DFT-r2SCAN run on BaCaZnBi2 in Cmc21, +1.5% biaxial strain in the (001) plane, other dimensions held (remark: without LO-TO splitting) finished: ω_max(Γ) = 210 cm-1
DFT-PBEsol run on tetragonal Na₂Cs₂SeIBr in I4mm, #107 (remark: without LO-TO splitting) finished: ω_max(Γ) = 280 cm-1
r2SCAN+D3(BJ) run on tetragonal TcKRb₂O₄ in I-4, #82 (remark: without LO-TO splitting) finished: ω_max(Γ) = 807 cm-1
DFT-PBEsol run on zinc-blende MgSe (remark: without LO-TO splitting) finished: ω_max(Γ) = 271 cm-1
DFT-PBEsol run on Pb2CdSe3 in P-3m1 (remark: without LO-TO splitting) finished: ω_max(Γ) = 153 cm-1
vdW-DF-cx run on Ta2WMo in Fm-3m (remark: without LO-TO splitting) finished: ω_max(Γ) = 222 cm-1
PET-OMat-S (machine-learned potential) run on BaRuAs in P4/nmm, +2% biaxial strain in the (001) plane (remark: without LO-TO splitting) finished: ω_max(Γ) = 239 cm-1
DFT-HSE06 run on MoCu2 in I4/mmm (remark: without LO-TO splitting) finished: ω_max(Γ) = 223 cm-1
DFT-r2SCAN run on monoclinic Na₂K₂GeO₄ in C2/m, #12 (remark: without LO-TO splitting) finished: ω_max(Γ) = 551 cm-1
DFT (LDA) run on tetragonal GaHg₂Ca₃ in P4/mmm, #123 (remark: without LO-TO splitting) finished: ω_max(Γ) = 188 cm-1
DFT-PBEsol run on tetragonal AlHfC₂ in P4/mmm, #123 (remark: without LO-TO splitting) finished: ω_max(Γ) = 660 cm-1
PET-OMat-S (machine-learned potential) run on monoclinic ordered Cd₀.₂₅Zn₀.₇₅S₀.₂₅Se₀.₇₅ in Cm, #8 (remark: without LO-TO splitting) finished: ω_max(Γ) = 278 cm-1
DFT-HSE06 run on hexagonal Cr₃Ta₄ in P6/mmm, #191, uniaxial strain ∥ [0001]: +3.6% (remark: without LO-TO splitting) finished: ω_max(Γ) = 322 cm-1
DFT-PBEsol run on Rb2AsAgCl6 in Fm-3m (remark: without LO-TO splitting) finished: ω_max(Γ) = 279 cm-1
PET-OMat-S (machine-learned potential) run on rhombohedral PbSn₂Au₃ in R32, #155 (remark: without LO-TO splitting) finished: ω_max(Γ) = 147 cm-1
SevenNet-0 (machine-learned potential) run on MnGa2S4 in I-4, +3% biaxial strain in the (001) plane, other dimensions held (remark: without LO-TO splitting) finished: ω_max(Γ) = 309 cm-1